| compound | symmetry | lab value | method | energy of formation [eV per atom] |
|---|---|---|---|---|
| rock-salt ZrC | Fm-3m | formation enthalpy = -207.1 kJ/mol, or -1.073 eV/atom (298 K) | DFT-PBEsol | -0.92 |
| LiCoSbO4 | C2/m | - | DFT-r2SCAN | -1.61 |
| LiMn₃O₄ | Immm, orthorhombic | - | DFT-r2SCAN | -2.03 |
| Ba6V2O11 | Pm | - | DFT-r2SCAN | -2.87 |
| KAcSn₂O₆ | P4/mmm, tetragonal | - | r²SCAN+rVV10 | -2.46 |
| RbK₃Pd₂C₄ | P3m1, trigonal | - | r²SCAN+rVV10 | -0.03 |
| Cs₃Ag₃Bi₂ | R3̄m, rhombohedral | - | r²SCAN+rVV10 | -0.33 |
| SrAgH3 | Pm-3m | - | DFT-r2SCAN | -0.28 |
| KLi₂Gd₂As₃ | R3̄m, rhombohedral | - | DFT-r2SCAN | -1.22 |
| Pd₅PtCu₂ | P4/nmm, tetragonal | - | DFT-r2SCAN | -0.07 |
| Ti2VC3 | Immm | - | DFT-r2SCAN | -0.83 |
| LaFe₂Ga₂ | I4/mmm, tetragonal | - | DFT-PBE | -0.24 |
| KB(OH)4 | I4cm | - | r²SCAN+rVV10 | -1.66 |
| iron(II) iodide (FeI₂) | Pnnm, orthorhombic | FeI2 (P-3m1): formation enthalpy = -105 kJ/mol, or -0.363 eV/atom (298 K) | DFT-r2SCAN | -0.27 |
| (PSCl₃)(SCl₃)(PCl₆) | P3, trigonal | - | r²SCAN+D4 | -0.58 |
| Ni2Pt2Cd | I4/mmm | - | DFT-r2SCAN | -0.16 |
| CdFe2F6 | C2/c | - | DFT-r2SCAN | -2.34 |
| manganese(II) oxide (MnO) | P3, trigonal | MnO (cubic, Fm-3m): formation enthalpy = -385.1 kJ/mol (298 K) | r²SCAN+U | -1.86 |
| silver nitrate (AgNO₃) | P2₁/m, monoclinic | AgNO3 (Pbca): formation enthalpy = -123.1 kJ/mol (298 K) | DFT-r2SCAN | -0.29 |
| Fe₃CuSb₁₂ | R3̄, rhombohedral | - | DFT-r2SCAN | 0.05 |
| nickel oxyhydroxide (NiO(OH)) | P2₁, monoclinic | NiO(OH) (phase not stated): formation enthalpy = -391.2 kJ/mol (298 K) | r²SCAN+U | -1.00 |
| TmMn₆Ga₆ | Amm2, orthorhombic | - | DFT-r2SCAN | -0.28 |
| MnPtReO₇ | C2/m, monoclinic | - | DFT-r2SCAN | -1.41 |
| BeCO3 | P3121 | BeCO3 (phase not stated): formation enthalpy = -245 kcal/mol (298.15 K) | DFT-PBE | -1.88 |
| Tl₂CuAuS₂ | C2/m, monoclinic | - | r²SCAN+rVV10 | -0.27 |
| Pb(OH)Br | Pnma | - | r²SCAN+rVV10 | -1.20 |
| ZnB2O4 | I-4 | - | DFT-r2SCAN | -2.32 |
| La₁₃Rh₄Sb₉Te₄ | R3, rhombohedral | - | DFT-PBEsol | -1.23 |
| LiLaMo2O8 | I-4 | - | DFT-r2SCAN | -2.60 |
| TmZrPd₄Sn₂ | P4/mmm, tetragonal | - | DFT-PBE | -0.81 |
| ThRhP | P3̄m1, trigonal | - | DFT-r2SCAN | -1.45 |
| Gd7Pt6Bi7 | R3 | - | DFT-r2SCAN | -1.10 |